- Co3Ni2Ir2 in C2/m: r²SCAN with spin–orbit coupling orbital moments (spins along [1 0 −0.11], Ni) 0.032 μB, orbital moments (spins along [1 0 −0.11], Ir) 0.134 μB, orbital moments (spins along b, Ni) 0.045 μB, orbital moments (spins along b, Ir) 0.125 μB
- chromium selenide Cr2Se3 in P-31c, #163: r²SCAN with spin–orbit coupling orbital moments (spins along c, Se) 0.009 μB, orbital moments (spins along [1 −1 0], Se) 0.010 μB
- La3MnAl3Sn2 intermetallic in P-62m, #189: r²SCAN with spin–orbit coupling orbital moments (spins along c, La) -0.005 μB, orbital moments (spins along c, Mn) -0.012 μB, orbital moments (spins along a, Mn) 0.004 μB
- titanium manganese arsenide TiMnAs in Pnma, #62: r²SCAN with spin–orbit coupling orbital moments (spins along a, Ti) -0.019 μB, orbital moments (spins along a, Mn) 0.027 μB, orbital moments (spins along b, Ti) -0.019 μB, orbital moments (spins along b, Mn) 0.025 μB
- thallium manganese oxide TlMnO3 in C2/c, #15: r²SCAN with spin–orbit coupling orbital moments (spins along b, Mn) -0.014 μB, orbital moments (spins along [0.38 0 1], Mn) -0.011 μB
- Ni3RhCu2 intermetallic in C2/c, #15: r²SCAN with spin–orbit coupling orbital moments (spins along [0.14 0 1], Rh) 0.031 μB, orbital moments (spins along [−0.92 0 1], Rh) 0.021 μB
- TiV2Ga intermetallic in Cmcm, #63: r²SCAN with spin–orbit coupling orbital moments (spins along [1 0.07 0.44], Ti) -0.006 μB, orbital moments (spins along [−0.84 0.05 1], Ti) -0.003 μB
- Cr2C in P-3m1: r²SCAN with spin–orbit coupling orbital moments (spins along [−0.05 −0.10 1], Cr) -0.006 μB